First-principles data

compound, functional, perpendicular height of manganese measured from the outermost atoms of the clean surface [Å], off-center displacement of Mn [Å], nearest-neighbor Mn–Mo distance [Å], atoms-in-molecules (AIM) charge of manganese [e], change in the slab's magnetic moment [μB], greatest distance moved by a host atom [Å]
Mo(321) (stepped surface) with Mn on one top-plane Mo site, rev-vdW-DF2, -0.01, 0.03, 2.55, 0.00, 2.8, 0.05